Calculated properties

1. tetragonal Pd$_7$SbAs$_2$ (I4/mmm, no. 139): r²SCAN density 10.19 g/cm³, energy above competing phases 20 meV/atom, cohesive energy 4.08 eV/atom, states at Fermi level 0.51 per eV per atom
2. rhombohedral gold aluminum sulfide (AuAlS$_2$) (R$\bar{3}$m, no. 166): HSE06 theoretical band gap 2.43 eV
3. monoclinic samarium rhenium oxide (Sm$_3$ReO$_8$) (P2$_1$/c, no. 14), (100) surface: r²SCAN (remark: 4f levels left out) ionization potential 6.00 eV
4. orthorhombic scandium hafnium niobium germanide (ScHf$_2$NbGe$_8$) (Imm2, no. 44), (116) surface: r²SCAN adsorption energy of whole H2 in r2SCAN -0.42 eV
5. Mn2GeSi4O12 (P-1): r²SCAN+U+rVV10 net magnetic moment 0.00 μB per atom
6. SnGe7 (P63mc): the study of doping limits (r²SCAN, against HSE06's band edges) p-type doping limit above the valence-band top -1.63 eV, n-type doping limit below the conduction-band bottom -0.75 eV
7. Li3BiO4 (P42/mnm), neutral O vacancy, O-rich: r²SCAN+rVV10 formation energy 1.60 eV
8. tetragonal strontium calcium hafnium oxide (SrCaHf$_2$O$_6$) (P4$_2$/nmc, no. 137): r²SCAN+rVV10 density 7.35 g/cm³, energy above competing phases 8 meV/atom, cohesive energy 7.17 eV/atom